Calculated properties

an Al vacancy near the interface of SiO2 on the polar faces of Al0.25Ga0.75N, 5.8 Å into the Al0.25Ga0.75N from interface 1, the metal face, (0001), of Al0.25Ga0.75N against SiO2, at a site bonded to 4 N by DFT-HSE06 (remark: one site in one model; a metastable level; the defect moves or rebonds away from this site; not converged with the cell's size; an unsure charge correction; this method missed its lab check; includes rebonding) -> vertical level above valence band of Al0.25Ga0.75N (charge +3 to +2) 2.44 eV, relaxation energy after the vertical transition (charge +3 to +2) 1.10 eV, vertical level above valence band of Al0.25Ga0.75N (charge +2 to +3) 0.23 eV, relaxation energy after the vertical transition (charge +2 to +3) 1.11 eV, mass-weighted displacement ΔQ between the charge states (+3/+2) 4.7 amu^½ Å
nitrogen vacancy near the interface of (0001)-oriented Al0.25Ga0.75N with Al2O3, 6.1 Å deep in Al0.25Ga0.75N from interface 2, the N-polar (000-1) face of Al0.25Ga0.75N in contact with Al2O3, coordinated by 1 Al and 3 Ga by DFT-HSE06 (remark: one site in one model; this method missed its lab check) -> vertical level above valence band of Al0.25Ga0.75N (charge +1 to 0) 3.99 eV, relaxation energy after the vertical transition (charge +1 to 0) 0.72 eV, vertical level above valence band of Al0.25Ga0.75N (charge 0 to +1) 2.40 eV, relaxation energy after the vertical transition (charge 0 to +1) 0.87 eV